Calculated properties

| Crystal | Symmetry | Case | Theory | Remark | Result |
|---|---|---|---|---|---|
| Hf0.5Zr0.5O2/SiO2 on Si(001) | - | Si atom (bonded to 1 H at 1.45 Å and 3 O at 1.61 to 1.71 Å; bonded to the added H; 1.2 Å into the amorphous SiO2 from the SiO2/Hf0.5Zr0.5O2 interface nearest the channel's lower face) at interstitial H (charge -1; 2.2 Å into the amorphous SiO2 from the SiO2/Hf0.5Zr0.5O2 interface nearest the channel's lower face) in a stack | PBEsol ΔSCF on HSE06 geometries | atoms' shifts narrowly missed their lab check; one small model of the interface; the frozen core made Si's shifts 12% too large in test molecules; includes this model's interface dipole | core-level Si 2p binding-energy shift (relative to the mean line inside the Si without the defect) 2.52 eV; initial-state part of the Si 2p shift (relative to the mean line inside the Si without the defect) 0.65 eV; final-state (screening) part of the Si 2p shift (relative to the mean line inside the Si without the defect) 1.87 eV |
| HCl-dosed m-ZrO2(-111), initially clean, at an uptake of 3.0 HCl nm⁻² | - | removal of one surface atom as H2O(g), periodic surface cell, 1.33 nm² in area | RPBE//r2SCAN+rVV10 | not checked against measurements; a rebuilt layer, which a real surface needn't reach; an upper bound | removal energy (at the easiest site found, with any ligands taken from the surface) 0.73 eV |
| amorphous Ga-Zn mixed oxide with a molar Ga-to-Zn ratio of 1:2 | - | Zn atom (with a share of the trapped electrons; neighbours O at 1.94 and 1.97 Å; nearest metal Zn at 2.37 Å; 2.89 Å from the defect) at interstitial H (charge -1; as a hydroxyl; nearest metals Ga at 2.4 Å, Zn at 2.4 Å, Zn at 2.5 Å, Zn at 2.6 Å and Zn at 2.7 Å) | HSE06 ΔSCF on r2SCAN geometries | not checked against measurements; a learned potential made the glass; metals trap two of the electrons, and in HSE06 such forms are almost never as stable as charge +1; without the cell's charged background, about 0.2 eV higher per unit of positive charge | core-level Zn 2p binding-energy shift (relative to its element's mean in the defect-free film) -0.17 eV |
| SnO2 | P42/mnm | rutile-type structure, in tension along [110], other stresses relaxed | GGA-PBEsol | - | true tensile stress (at 1% tensile strain) 3.17 GPa; true tensile stress (at 2.5% tensile strain) 7.57 GPa; true tensile stress (at 5% tensile strain) 13.9 GPa; true tensile stress (at 7.5% tensile strain) 18.6 GPa |
| 4H-SiC | P63mc | Rh on Si's site, 4H polytype, charge +1, on the Si site with 4 C at 1.89 to 1.90 Å, atom: C with 3 Si at 1.90 Å and 1 Rh at 1.97 Å, 2.0 Å from the defect | r2SCAN ΔSCF | such values missed their lab check | core-level C 1s binding-energy shift (relative to the same site in the perfect crystal) 0.91 eV; core-level C 1s binding-energy shift (relative to the mean over C's sites in the perfect crystal) 0.93 eV; initial-state part of the C 1s shift (relative to the same site in the perfect crystal) 1.35 eV; final-state (screening) part of the C 1s shift (relative to the same site in the perfect crystal) -0.44 eV |
| reaction of adsorbed HCOOH with adsorbed Cl to give adsorbed HCOO and adsorbed HCl on Mo(321) pre-covered with 7.2 Cl atoms per nm² | - | slab area 1.11 × 10⁻¹⁴ cm² per cell | RPBE//rev-vdW-DF2 | not checked against measurements; the layer rearranges into a higher form than its reference, and a lower one may exist | reaction energy (each species adsorbed separately) 0.62 eV |
| m-HfO2 | - | defect pair of an In-on-Hf substitution and a H interstitial, charge +1, spin 1/2, about C1 symmetry, nucleus: O with 2 Hf at 2.07 to 2.11 Å and 1 O at 2.32 Å, with the most spin | r2SCAN on HSE06 geometries | in a test radical the isotropic part was over 25% off the all-electron value | isotropic ¹⁷O hyperfine coupling a -79.0 MHz; axial ¹⁷O hyperfine coupling b (A∥ = a + 2b) -88.6 MHz |
| wurtzite ZnO | P63mc | Cu on Zn's site next to Na on Zn's site, charge -1, spin 1/2, about Cs symmetry, nucleus: O with 4 Zn at 1.97 to 1.99 Å, 4.92 Å from the atom with the most spin, mean of 2 alike | DD-PBE0 on HSE06 geometries | - | isotropic ¹⁷O hyperfine coupling a -1.28 MHz; axial ¹⁷O hyperfine coupling b (A∥ = a + 2b) -0.43 MHz; quadrupole coupling eQVzz/h of ¹⁷O 0.17 MHz; net spin on the atom (in its Voronoi cell) 0.002 electrons |
| bare hexagonal La2O3(0001) | - | etch step *OH + *OH → *O + H2O(g) (H2O forming from OH and a neighbouring OH; once the site has reacted with 2 HBr), 1.20 nm² cell | HSE06-D3(BJ)//r2SCAN+rVV10 | the initial surface may have a lower form | calculated gap of the thin slab with its surface states (before the step) 5.21 eV; highest occupied level of the slab (before the step, relative to vacuum) -7.09 eV; lowest unoccupied level of the slab (before the step, relative to vacuum) -1.87 eV |
| Si3H8 adsorbed on Si-terminated NbSi2(10-12) with 13.7 × 10¹⁴ atoms/cm² of predeposited Si | - | slab area 1.53 × 10⁻¹⁴ cm² per cell | r2SCAN+rVV10//rev-vdW-DF2 | the same calculation in rev-vdW-DF2 missed its lab check on clean surfaces; the layer has a lower arrangement that the search missed | adsorption energy (negative if bound) -0.55 eV |
| Al3 Cu2 | P-3m1, #164 | freestanding [10-10]-oriented nanowire, 0.99 nm in diameter,, 38 atoms/cell, cell formula Al22Cu16 | r²SCAN | magnetic here, unlike the bulk, perhaps spuriously; another spin state competes | density of states at the Fermi level 0.307 states/(eV atom) |
| structurally distorted (100)-oriented cubic TaN with a bare surface | - | surface N atom (bonded to 4 Ta, and to Si of the adsorbate; 0.3 Å above the adsorbate-free surface's top heavy atom) beside intact adsorbed Si2Cl6, at a coverage of 0.65/nm² | PBEsol ΔSCF on r2SCAN+rVV10 geometries | its lab check passed, but had no case like this; the thin slab distorts; the surface is metastable, as it has a lower form; partly dissociated, with a bond stretched by over 18%; the slab is probably too thin, so it may be 0.4 eV off | core-level N 1s binding energy (from the Fermi level, calibrated to one measured line) 398.16 eV; core-level N 1s binding-energy shift (relative to the substrate's own line) -0.48 eV |
| rupture of the Si-N bond of Si(NHSiH3)2(NH2)-NHSiH3 (cluster model of silicon nitride) in aqueous solution by the anion HO2⁻ with its O-O bond kept | - | 3 additional explicit H₂O, etchant at 1 mol L⁻¹, associative reaction path | r2SCAN-D4/SMD//B3LYP-D4 | this method missed its lab check | Gibbs energy of the product complex relative to the separated reactants (25 °C) -34.9 kJ/mol |
| hydroxylated α-cristobalite SiO2(101) (single silanols, 4.9 OH/nm²) | - | surface O atom (bonded to Si, and to V of the adsorbate; 0.3 Å below the adsorbate-free surface's top heavy atom) beside the adsorbed product of the step O-VO(OiPr)2* → O-VHO(OiPr)* + Me2C=O (earlier: VO(OiPr)3 binds at O-H and loses OiPr as iPrOH), at a coverage of 0.61/nm² | PBEsol ΔSCF on r2SCAN+rVV10 geometries | its lab check passed, but had no case like this; the product may have lower forms | core-level O 1s binding energy (from the vacuum level of the adsorbate-free surface, calibrated to one measured line) 537.32 eV; core-level O 1s binding-energy shift (relative to the substrate's own line) -0.62 eV |
| Co on Mo's site beside O on S's site in free-standing monolayer 2H-MoS2 | - | - | HSE | not checked against measurements | binding energy (positive if they attract) (between neutral defects) 0.24 eV |
| amorphous In-Ga mixed oxide with a molar In-to-Ga ratio of 3:1 | - | In atom (bonded to 5 O; to 6 O without the defect; 2.60 Å from the defect) at an O vacancy holding one H (charge +1; as H on metal; the missing O was bonded to 3 In; nearest metals In at 2.2 Å, In at 2.5 Å, In at 2.6 Å, In at 2.8 Å and Ga at 3.0 Å) | r²SCAN | not checked against measurements; a learned potential made the glass; without the cell's charged background, about 0.2 eV higher per unit of positive charge; with the core hole its sign may differ | initial-state In 1s binding-energy shift (relative to its element's mean in the defect-free film) 0.53 eV; initial-state In 1s binding-energy shift (relative to the same atom without the defect) 0.36 eV |
| alpha-Al2O3 | R-3c, #167 | Ir-on-Al substitution, charge -3, spin 1/2, about C1 symmetry, nucleus: Ir with 3 O at 1.98 to 2.25 Å, part of the defect and with the most spin | PBEsol on HSE06 geometries | this charge is never the stable one | net spin on the atom (in its Voronoi cell) 0.637 electrons |
| bixbyite In2O3 | Ia-3 | Rh on In's site, on the In site with 6 O neighbours at a mean 2.18 Å, net spin 1 μB at charge +1 and 0 μB at charge 0 | HISS | such values missed their lab check | emission width at 0 K (electron capture at charge +1) 0.50 eV |
| C | Fd-3m | Na on C's site, charge -1, spin 1, about C2v symmetry, nucleus: C with 4 C at 1.52 to 1.55 Å, 2.25 Å from the atom with the most spin, mean of 4 alike | HSE | - | principal ¹³C hyperfine value (smallest in size) 18.1 MHz; principal ¹³C hyperfine value (middle in size) 18.3 MHz; principal ¹³C hyperfine value (largest in size) 25.3 MHz; core-polarization part of the isotropic ¹³C hyperfine coupling -1.88 MHz |
| a shorted capacitor of wurtzite AlN (0001) between Pt(111) electrodes | - | 8 cation planes thick, fcc Pt strained to fit the film, single domain, with 1/3 F added for each outermost cation at its top interface, polarized away from the top interface | PBEsol with a finer k-mesh on r2SCAN+rVV10 geometries | not checked against measurements; an interface reacted; an electrode reconstructed in the reference capacitor; includes any change in the interface's reconstruction | energy change from the stoichiometric interface (relative to F2 at 0 K, uncorrected) -1.33 eV per F added |
| adsorbate-free Ta(110) surface | - | ordered monolayer of the phosphonic acid C6H2F5O3P (R-PO(OH)2 → RPO3H* + ½ H2, R = pentafluorophenyl), 2-molecule cell, 3.26 molecules/nm² | rev-vdW-DF2 | this kind of calculation missed its lab check; such changes were mostly too negative | change in work function on coating -1.17 eV |
| β-Si3N4 | - | defect pair of a C-on-Si substitution and a N vacancy defect, at the N site with 3 Si neighbors (average distance 1.74 Å), spin moment 1 μB in the -2 charge state and 0 μB in the -3 charge state, with the -2 charge state in a metastable structure | r²SCAN | it has rearranged away from the named sites; the same atoms are lower as another defect; such values missed their lab check | emission width at 0 K (electron capture at charge -2) 0.52 eV; emission width at 0 K (hole capture at charge -3) 0.64 eV |
| amorphous In-Ga-Zn oxide (In:Ga:Zn = 3:1:1) | - | O atom (bonded to 1 In, 2 Ga and 1 Zn; 3.68 Å from the defect) at an O vacancy with one H 3.6 Å away (charge -1; as H on metal; the missing O was bonded to 2 In and 1 Zn; the metals nearest to the vacant site are In at 1.6 Å, In at 2.1 Å, In at 2.2 Å, Zn at 2.6 Å and Zn at 3.1 Å) | LAK on r2SCAN geometries | such values missed their lab check; a learned potential made the glass; it may ionize in a larger cell; metals trap two of the electrons, and in HSE06 such forms are almost never as stable as charge +1 | quadrupole coupling C_Q of ¹⁷O -2.37 MHz |
| gaseous ZnCl2(OH2) | - | name: aquadichlorozinc | binary-encounter-Bethe (BEB) theory on G0W0 levels//ωB97X-D3(BJ) | not checked against measurements | total electron-impact ionization cross section at 100 eV 11.9 Å²; total electron-impact ionization cross section at 200 eV 9.86 Å²; total electron-impact ionization cross section at 500 eV 6.18 Å²; total electron-impact ionization cross section at 1000 eV 3.89 Å² |